When PtAsP (P2_13) is calculated with HSE06 with spin-orbit coupling where it matters, averaged at 300 K, over all directions, the average hole effective mass (HSE06) is 0.22 m0.

We ran DFT-r2SCAN on VIn24Si11S36 (P1) and found that its formation energy is -0.58 eV atom⁻¹.

When a (121)-oriented surface of PbPd4Sb3 (Imm2) is calculated with DFT-r2SCAN, the surface energy is 0.76 J/m^2.

When the (010) surface of Mg2Al2O5 (Ima2) is calculated with DFT-r2SCAN, the surface energy is 1.48 J/m^2.

When In3Pt2Ba (Cmcm) is calculated with DFT-r2SCAN, the formation energy is -0.69 eV atom⁻¹.

We ran DFT-r2SCAN on MnFeSn4 (I422) and found that its minimum site-exchange energy of two unlike atoms is 0.02 eV.

We ran r²SCAN+rVV10 on a (210)-oriented surface of antiperovskite SnCa3O and found that its surface energy is 1.23 J/m^2.

We ran HSE06+D3 on LuSc15In16S48 (P1) and found that its theoretical energy gap is 2.62 eV.

When CuIrZr (Cmcm) is calculated with DFT-r2SCAN, the mean atomic volume is 16.4 Å³/atom.

When ZnHfN2 (Pna21) is calculated with r²SCAN+rVV10, the conduction-band effective mass is 0.49 m0.

We ran RPBE on a (10-11)-oriented surface of IrMn2Ba3O9 (R-3m) and found that its ΔE_H (RPBE) is -0.85 eV, its adsorption energy of CH3 calculated with the RPBE functional is 0.52 eV and its RPBE-calculated ΔE_ads(H) − ΔE_ads(CH3) is -1.37 eV.

When Pd2Se3 (Pmmn) is calculated with r²SCAN+rVV10, the formation energy is -0.27 eV atom⁻¹.

When silver bismuth sulfide (R-3m) is calculated with optB86b-vdW, the magnetic moment is 0.00 Bohr magnetons per atom.

We ran DFT-r2SCAN on a (010)-oriented surface of Pd13B2 (P-1) and found that its WF is 4.67 eV.

We ran DD-r²SCANH on LiKSi2O5 (P2_1) and found that its lowest direct band-to-band transition energy minus band gap in DD-r2SCANH is 0.08 eV.

When a (1-101)-oriented surface of Cr8Y7LaTe8O48 (P-1) is calculated with r²SCAN+U (remark: may be polar), the surface energy is 1.31 J/m^2.

We ran DFT-r2SCAN on B19 RhMo and found that its elastic shear modulus is 138 GPa and its Young's modulus E is 357 GPa.

We ran the study of adsorption in BEEF-vdW (on RPBE's structures) on a (110)-oriented surface of GaAu11Sr (C2/m) (slab: large) and found that its BEEF-vdW ensemble spread in ΔE_ads(COOH) is 0.25 eV, its BEEF-vdW ensemble spread in ΔE_ads(HCOO) is 0.24 eV and its BEEF-vdW error estimate for the adsorption energy of COOH relative to that of HCOO is 0.17 eV.

We ran DFT-r2SCAN on CaPtAl3 (I4mm) and found that its mean atomic volume is 19.6 Å³/atom.

We ran DFT-r2SCAN on a (11-26)-oriented surface of Al3GaO6 (R-3) and found that its surface energy is 1.77 J/m^2.

We ran DFT-r2SCAN on a (0001)-oriented surface of palladium ditelluride (P-3m1) and found that its r2SCAN molecular adsorption energy of H2S is -0.08 eV.

We ran DFT-r2SCAN on Ni3La2 (Cmce) and found that its minimum site-exchange energy of two unlike atoms is 1.54 eV.

We ran RPBE on a (10-14)-oriented surface of GaBaGe (P6_3/mmc) and found that its ΔE_H (RPBE) is -0.133 eV, its adsorption energy of CO calculated with the RPBE functional is -0.21 eV and its RPBE-calculated ΔE_ads(H) − ΔE_ads(CO) is 0.07 eV.

We ran the study of a defect (r²SCAN+rVV10, against HSE06's band edges) on a zirconium atom occupying a bismuth lattice site (Zr_Bi) in bismuth disulfide (C2/m) and found that its defect formation energy at mid-gap under the most favorable growth conditions is 1.26 eV.